| Formula | Space group | Case | Method | Remark | Result |
|---|---|---|---|---|---|
| CH₂OH(ads) on Ir(111) with an initial EtCp coverage of 1.9 per nm² | - | slab area 1.61 × 10⁻¹⁴ cm² per cell | RPBE//rev-vdW-DF2 | the same calculation in rev-vdW-DF2 missed its lab check on clean surfaces; the clean surface's cell may differ in width | adsorption energy penalty vs. the clean surface (positive = weaker binding) 0.08 eV |
| amorphous Ta₂O₅ capacitor with TiN(001) electrodes and 5.2 excess O atoms per nm² | - | O atom (bonded to 1 Al at 1.79 Å and 1 Ta at 1.87 Å with an angle of 144°; bonded to the added Al; 2.0 Å into the amorphous Ta2O5 from the electrode's outer plane) at Al on Ti's site (0.3 Å outside the electrode's outer plane) in a stack | LAK ΔSCF on r2SCAN geometries | atoms' shifts narrowly missed their lab check; one small model of the interface; the oxide's binding energies are probably too high | O 1s BE (vs. EF, calibrated to one measured line) 529.86 eV |
| an O vacancy near the interface of ZrO2/SiO2 on Si(001) | - | 1.7 Å into the amorphous SiO2 from interface 3, the second interface of SiO2 with ZrO2, at a site bonded to 2 Si | DFT-HSE06 | one site in one model | integrated spin density in charge state +2 0.00 Bohr magnetons; shortest distance between Si atoms on opposite sides of the vacancy, charge state +2 3.96 angstrom |
| NH₃-assisted hydrolysis of the Si–Ge bond in the SiGe cluster model Si(GeH₃)₂(OH)-GeH₃ in aqueous solution | - | 3 additional explicit water molecules, 1 M etchant, direct pathway without adduct formation | B3LYP-D4/C-PCM | this method missed its lab check; ωB97M-V's barriers for Ge and SiGe are far above those from measured etch rates | free energy difference at 25 °C between the two points that fix the ωB97M-V barrier (upper minus lower) 68.6 kJ mol⁻¹ |
| the reaction SiH3Cl* → SiH2Cl* + H* on Si-terminated Mo3Si(110) precovered with 17.0 O per nm² | - | 1.35 nm² cell | harmonic transition-state theory on optB88-vdW//rev-vdW-DF2 | the same calculation in rev-vdW-DF2 missed its lab check on clean surfaces' barriers; the surface itself rearranges; the layer rearranges into a lower form than its reference; it may split as it lands; the layer has a lower arrangement that the search missed; counts from the reactant's rearranged layer; the top may be too high, as its layer is in a higher form than the reactant's; the search may have missed a lower arrangement of the layer; may include a further rebuilding of the surface; only an estimate, as no saddle converged | log10 of the forward rate constant in s⁻¹ at 200 °C -34.7; log10 of the forward rate constant in s⁻¹ at 300 °C -26.7; log10 of the forward rate constant in s⁻¹ at 400 °C -21.1 |
| wurtzite aluminum nitride | P6₃mc | calcium-scandium pair (Ca_Al–Sc_Al), charge +1, spin 1, about Cs symmetry, nucleus: N with 3 Al at 1.90 to 1.94 Å and 1 Ca at 2.22 Å, with the most spin, mean of 2 alike | PBEsol on HSE06 geometries | - | isotropic ¹⁴N hfcc 7.47 MHz; dipolar hyperfine coupling T of ¹⁴N (A∥ = A_iso + 2T) 12.6 MHz; CQ(¹⁴N) 3.29 MHz; Voronoi atomic spin population ρ 0.540 electrons |
| Eu-substituted polar orthorhombic HfO₂ with Eu on 18.8% of cation sites and 4.69% of the O sites vacant to compensate it | - | fully relaxed, single Hf₂₆Eu₆O₆₁ SQS | r2SCAN+rVV10 | the polar phase is strongly distorted; a more distorted form of the stress-free polar phase is lower | mean atomic charge of Eu from Bader analysis 2.21 e; mean atomic charge of Hf from Bader analysis 2.72 e; mean atomic charge of O from Bader analysis -1.38 e |
| aqueous Zr(OH)₂F-OZr(OH)₃ + OH⁻ reaction (Zr–O cleavage, ZrO₂ cluster model) | - | hydrolysis reaction, 3 additional explicit waters, etchant concentration 1 mol/L | B3LYP-D4/C-PCM | this method missed its lab check; the metal has fewer neighbors than in many solids, so may react far more easily than its film; the metal may hold too few waters; ωB97M-V's barriers on metals are below measured ones; forms with a further bridge, which can be much lower, were left out | free energy difference at 25 °C between the two points that fix the ωB97M-V barrier (upper minus lower) 51.0 kJ mol⁻¹ |
| gas-phase dissociative ionization e⁻ + MgCp2(OH2) → MgCp2⁺ + H2O + 2 e⁻ | - | - | r2SCAN-D4//ωB97X-D3(BJ) | not checked against measurements | 0 K thermochemical threshold energy 7.93 eV |
| gaseous Sn(iPr)(NMe2)3 | - | name: tris(dimethylamido)(isopropyl)tin | binary-encounter-Bethe (BEB) theory on G0W0 levels//ωB97X-D3(BJ) | not checked against measurements | electron energy E_max at peak ionization cross section 71 eV |
| bare β-Si3N4(0001) | - | surface N atom (bonded to 2 Si, and to Si of the adsorbate; 0.3 Å below the adsorbate-free surface's top heavy atom) beside intact adsorbed SiHCl3, coverage 0.67 per nm² | HSE06 ΔSCF on r2SCAN+rVV10 geometries | its lab check passed, but had no case like this; the surface is metastable, as it has a lower form; at best metastable, as a reacted form is lower | N 1s BE (vs. E_vac of the adsorbate-free surface, one-point calibration to experiment) 403.94 eV; N 1s BE shift from the substrate signal 1.28 eV |
| single W adatom at an A step (with a square microfacet) of Pd(111) | - | - | DFT-PBEsol | the same calculation in r2SCAN+rVV10 missed its lab check on metal adatoms; one such structure, met by chance | E_ads relative to the isolated atom, incorporated or surface-restructured configuration -9.821 eV |
| bare Co(0001) slab | - | surface Co atom (bonded to 9 Co, and to Cl and Mo of the adsorbate; 0.1 Å above the adsorbate-free surface's top heavy atom; one of 2 alike) beside intact adsorbed MoOCl4, surface concentration Γ = 1.19 nm⁻² | RPBE ΔSCF on r2SCAN+rVV10 geometries | its lab check passed, but had no case like this; at best metastable, as a reacted form is lower; about the mean of a spin-split line | Co 2p3/2 BE shift from the substrate signal -0.24 eV |
| cubic molybdenum | Im3̄m | brittle cleavage along a (100) sheet of Pb solutes occupying Mo lattice sites, 2.52 Pb atoms/nm² (1 per 4 primitive surface cells), charge-neutral supercell, cleaved between atomic layers 1.58 Å apart | DFT-r2SCAN | r2SCAN probably overstates the clean faces' magnetism | maximum local magnetic moment at large rigid separation 0.50 Bohr magnetons |
| gaseous BMe3(OH2) | - | name: aquatrimethylboron | binary-encounter-Bethe (BEB) theory on G0W0 levels//ωB97X-D3(BJ) | not checked against measurements | rate coefficient for ionization by electron impact (Maxwell–Boltzmann distribution, k_BT_e = 2 eV) 2.7e-16 m³/s; rate coefficient for ionization by electron impact (Maxwell–Boltzmann distribution, k_BT_e = 3 eV) 2.5e-15 m³/s; rate coefficient for ionization by electron impact (Maxwell–Boltzmann distribution, k_BT_e = 5 eV) 1.8e-14 m³/s; rate coefficient for ionization by electron impact (Maxwell–Boltzmann distribution, k_BT_e = 10 eV) 1e-13 m³/s |
| cubic yttria | Ia3̄ | aluminum-fluorine pair (Al_Y–F_O), lowest-energy configuration for each charge state | DFT-r2SCAN | not checked against measurements | defect relaxation volume in charge state -1 at EF = E_VBM 1.7 Å3; relaxation volume (charge state -1, electron reservoir at the CBM) -2.7 Å3; minimum dE_f/dε over defect orientations for biaxial tensile strain in the (001) plane, q = -1, EF at the VBM -33 meV/%; maximum dE_f/dε over defect orientations for biaxial tensile strain in the (001) plane, q = -1, EF at the VBM 5 meV/%; minimum ∂E_form/∂ε over orientations, uniaxial tension along [110] with lateral relaxation, charge state -1, Fermi level at Ev -69 meV/%; max. dE_f/dε over orientations (uniaxial stress ∥ [110], tensile ε > 0, q = -1, EF = E_VBM) 63 meV/% |